First-principles data

Crystal	Symmetry	Method	Result
Al₂Au₄Sc₃	C2/m	r2SCAN meta-GGA	single-crystal elastic constant C46 -12.4 GPa
Mg3PdAg	Cmcm	r2SCAN meta-GGA	single-crystal elastic constant C44 54.1 GPa; single-crystal elastic constant C55 17.1 GPa; single-crystal elastic constant C66 54.3 GPa
Ga₄Mn₃	C2/m	r2SCAN meta-GGA	single-crystal elastic constant C11 109 GPa; single-crystal elastic constant C12 70.5 GPa; single-crystal elastic constant C13 35.8 GPa; single-crystal elastic constant C22 138 GPa; single-crystal elastic constant C23 33.8 GPa; single-crystal elastic constant C33 180 GPa
C₁₅H₁₄Cl₂CuN₆O₂	P1̄	r2SCAN+rVV10	single-crystal elastic constant C45 -0.7 GPa; single-crystal elastic constant C46 -0.8 GPa; single-crystal elastic constant C56 0.4 GPa